Simulation summary

crystal & space group & case & method & remark & result \\
\hline
Sc4InN5 & Immm & +0.8% biaxial strain in the (010) plane & PET-OMat-S (machine-learned potential) & - & energy relative to the unstrained cell 1.692 meV/atom; mean in-plane stress, positive in tension 2.818 GPa \\
Ge5SiN8 & R-3m & -3.6% uniaxial strain along [1-100] & DFT (LDA) & - & energy relative to the unstrained cell 19.48 meV/atom; uniaxial stress, positive in tension -18.67 GPa \\
rutile GeO2 & P42/mnm & -3.6% uniaxial strain along [001], other dimensions held & rSCAN & - & energy relative to the unstrained cell 25.54 meV/atom; uniaxial stress, positive in tension -24.18 GPa \\
Mg3ZnSn2O8 & R-3m & +0.8% uniaxial strain along [0001] & DFT-PBEsol & - & energy relative to the unstrained cell 0.453 meV/atom; uniaxial stress, positive in tension 1.804 GPa \\
Fe5NiO8 & R-3m & +0.5% biaxial strain in the (0001) plane & PET-OMat-S (machine-learned potential) & not the ground state & energy relative to the unstrained cell 0.461 meV/atom; mean in-plane stress, positive in tension 1.338 GPa \\
ZB GaAs & - & +0.75% biaxial strain in the (001) plane & PET-OMat-S (machine-learned potential) & - & energy relative to the unstrained cell 0.760 meV/atom; mean in-plane stress, positive in tension 0.709 GPa \\
wurtzite BeSe & - & +3% biaxial strain in the (0001) plane & GFN1-xTB (tight binding) & - & energy relative to the unstrained cell 20.30 meV/atom; mean in-plane stress, positive in tension 5.981 GPa \\
zinc-blende GaN & F-43m & +2.25% uniaxial strain along [111] & GFN1-xTB (tight binding) & - & energy relative to the unstrained cell 3.357 meV/atom; uniaxial stress, positive in tension 3.679 GPa \\
TeI & - & free-standing 2D crystal, -1.5% biaxial strain in its plane & DFT-PBEsol & doubtful & energy relative to the unstrained cell 1.931 meV/atom \\
MnTiPb2O6 & P4/mmm & +2% biaxial strain in the (001) plane, other dimensions held & MACE-MPA-0 (machine-learned potential) & - & energy relative to the unstrained cell 10.57 meV/atom; mean in-plane stress, positive in tension 6.531 GPa \\
willemite-II Si3N4 & I-43d & +1.2% biaxial strain in the (111) plane & PET-OMAD-S (machine-learned potential) & - & energy relative to the unstrained cell 4.844 meV/atom; mean in-plane stress, positive in tension 6.723 GPa \\
2H-WSe2 & - & -3% biaxial strain in the (0001) plane & GFN1-xTB (tight binding) & - & energy relative to the unstrained cell 22.78 meV/atom; mean in-plane stress, positive in tension -6.802 GPa \\